[RPBE ΔSCF on r2SCAN+rVV10 geometries] bare Rh(111), surface Rh atom (bonded to H and 9 Rh; level with the adsorbate-free surface's top heavy atom; one of 4 alike) beside reacted H2Se (split into Se (on Rh) and 2 × H (on Rh)), coverage 1.01 per nm² (remark: its lab check passed, but had no case like this; other products may be lower): Fermi-referenced Rh 3d5/2 XPS binding energy calibrated to a single measured peak = 306.81 eV, Rh 3d5/2 chemical shift referenced to the substrate's own Rh 3d5/2 line = -0.41 eV